DFT results

Q: What does r2SCAN+D4 give for ordered Sr1.75Ca0.25As [C2/m, No. 12]?
A: The ΔE_mix vs. I4/mmm Sr2As and I4/mmm Ca2As is -8.001 meV per atom.